Calculated properties

Crystal	Symmetry	Functional	Result
CsNpGeI6	C2	r2SCAN+rVV10	electron effective mass for density of states calculations 12 m0; effective conduction band density of states (300 K) 1e+21 per cm³; spacing of the two lowest conduction bands in the spin channel of the CBM 0.02 eV; energy distance to the bottom of the conduction band of opposite spin 0.52 eV; hole DOS effective mass 11 m0; VB effective density of states at room temperature 9.7e+20 per cm³
BaSr8	I4/mmm	r2SCAN	bulk modulus 11.6 GPa
Y10IrSb5	Pmc21	r2SCAN+rVV10	mean Bader charge on yttrium atoms 1.36 e; mean Bader charge on iridium atoms -3.27 e; mean Bader charge on antimony atoms -2.07 e
AlBr3·6H2O	R-3c	r2SCAN+rVV10 shifted to the HSE06 gap	threshold energy for direct absorption of 1 per micrometer 5.78 eV; theoretical optical absorption onset relative to E_g 0.22 eV; threshold energy for direct absorption of 10 per micrometer 6.85 eV; direct-transition absorption coefficient α(589 nm) 0.00 per μm; ideal solar cell efficiency for a 0.5 μm thick absorber with direct absorption only 0.0 %
BaGaNi	P2_1/c	r2SCAN	number of electrons in occupied 4p states per Ga atom 2.8; normalized first moment of the occupied Ga 4p projected density of states about E_F -1.86 eV
Nb2TiZn	P4/mmm	r2SCAN	enthalpy of formation -0.07 eV atom⁻¹
LiP5	Pna2_1	r2SCAN	modulus of rigidity (G) 26.5 GPa; modulus of elasticity in tension 65.1 GPa; Poisson coefficient 0.23; density 2.32 g/cm^3; bulk modulus 37.3 GPa; A^U 1.6
AsYZr	I4/mmm	r2SCAN	elastic modulus c11 145 GPa; elastic modulus c12 89.7 GPa; elastic modulus c13 47.2 GPa; elastic modulus c33 175 GPa; elastic modulus c44 61.2 GPa; elastic modulus c66 67.0 GPa